Crystal & Symmetry & Case & Method & Remark & Result \\
\hline
Sr$_2$UNiO$_6$ & Fm$\bar{3}$m, no. 225 & - & HSE & doubtful & hole conductivity effective mass (directional harmonic mean) 1.270 mₑ \\
Pb$_2$CdZnO$_2$S$_2$ & P3m1, no. 156 & - & LDA+U & doubtful & hole conductivity effective mass (directional harmonic mean) 1.070 mₑ \\
C3H12GaN & R3m & at 6 GPa & LDA & doubtful & hole conductivity effective mass (directional harmonic mean) 0.887 mₑ \\
Cs$_3$K$_2$AgSb$_2$ & R$\bar{3}$m, no. 166 & -3.6% biaxial strain in the (10-10) plane & GGA-PBEsol & - & hole conductivity effective mass (directional harmonic mean) 0.930 mₑ; strain-induced change in total energy 12.47 meV/atom; mean in-plane stress σ$_∥$ (positive = tensile) -1.446 GPa \\
ordered In$_{0.25}$Ga$_{0.25}$Al$_{0.5}$N & C2/m, #12 & - & r2SCAN+rVV10 & - & hole conductivity effective mass (directional harmonic mean) 0.862 mₑ \\
In$_2$CS & I$\bar{4}$2d, no. 122 & +4.5% uniaxial strain along [110] & WC & - & hole conductivity effective mass (directional harmonic mean) 0.133 mₑ; strain-induced change in total energy 11.47 meV/atom; σ$_{uniaxial}$ (tensile > 0) 3.976 GPa \\
C$_8$H$_{12}$S$_4$ & P$\bar{1}$, no. 2 & at 1.5 GPa & LDA & - & hole conductivity effective mass (directional harmonic mean) 1.951 mₑ \\
KCdCO$_3$F & P$\bar{6}$m2, no. 187 & at 3 GPa & r²SCAN & doubtful & hole conductivity effective mass (directional harmonic mean) 6.408 mₑ \\